DFT results

SnO (Pmn2_1, #31), 2D form, 2-layer by r²SCAN+rVV10 => calculated min. direct gap 2.610 eV; vs experiment: bulk SnO (P4/nmm): smallest direct gap = 2.27 eV